Simulation summary

- Ta2N2PF (Pc, monoclinic): PBEsol (remark: doubtful: it includes the strain energy of another functional's geometry) ΔH_f -1.32 eV atom⁻¹
- Al3Cu3Ni (Cm, monoclinic): PBE ΔH_f -0.31 eV atom⁻¹
- C14 Laves phase Re2Sc: PBE ΔH_f -0.34 eV atom⁻¹
- AlGaO3 (R32, rhombohedral): PBEsol ΔH_f -2.54 eV atom⁻¹
- InSb3Se2Te4 (Pm): PET-MAD-S 1.6+D3(BJ) (machine-learned potential) ΔH_f -0.29 eV atom⁻¹
- Al4N3P (P-6m2): PBEsol+D3 (remark: doubtful: it includes the strain energy of another functional's geometry) ΔH_f -0.16 eV atom⁻¹
- Ti4CN3 (Pm-3m, cubic): RPBE ΔH_f -1.41 eV atom⁻¹
- SnGe2Se3 (P3m1, trigonal): PBEsol ΔH_f -0.31 eV atom⁻¹
- Ge2Bi2STe4 (Cm, monoclinic): r2SCAN ΔH_f -0.10 eV atom⁻¹
- Ga2Al3YN6 (P3m1, trigonal): MACE-MPA-0 (machine-learned potential) ΔH_f -0.78 eV atom⁻¹
- Ru3W4Ta (P4/mmm, tetragonal): PW91 ΔH_f 0.07 eV atom⁻¹
- LaSi2TaO8 (I-4, tetragonal): MACE-MPA-0 (machine-learned potential) ΔH_f -3.00 eV atom⁻¹
- MgHfSi (P63/mmc): PBEsol ΔH_f -0.20 eV atom⁻¹
- Sn3S2Se (P-3m1, trigonal): PET-OMAD-S (machine-learned potential) ΔH_f -0.45 eV atom⁻¹
- SnMoSSe3 (P3m1): PBE (remark: doubtful: it includes the strain energy of another functional's geometry) ΔH_f -0.26 eV atom⁻¹
- In3P2As (Cc, monoclinic): MACE-MPA-0+D3(BJ) (machine-learned potential) ΔH_f -0.18 eV atom⁻¹
- AlTlH4 (I4/mcm, tetragonal): WC (remark: doubtful: it includes the strain energy of another functional's geometry) ΔH_f 0.10 eV atom⁻¹
- AuCu3Sn4 (P2/m): PET-OMAD-S (machine-learned potential) ΔH_f -0.10 eV atom⁻¹
- LaIrGe3 (I4mm): PBEsol ΔH_f -0.77 eV atom⁻¹
- Pb2BiPS6 (C2/m): PBE ΔH_f -0.14 eV atom⁻¹
- polar orthorhombic ZrO2: PBEsol ΔH_f -3.55 eV atom⁻¹ [measured: ZrO2 (monoclinic, P21/c): formation enthalpy = -259 kcal/mol (298 K)]
- In2MgSiO6 (I4/m, tetragonal): MACE-MPA-0 (machine-learned potential) ΔH_f -2.10 eV atom⁻¹
- GaIn6P5As2 (I4mm, tetragonal): PBEsol ΔH_f -0.02 eV atom⁻¹
- SnZnNa (P63/mmc, hexagonal): RPBE (remark: doubtful: it includes the strain energy of another functional's geometry) ΔH_f -0.08 eV atom⁻¹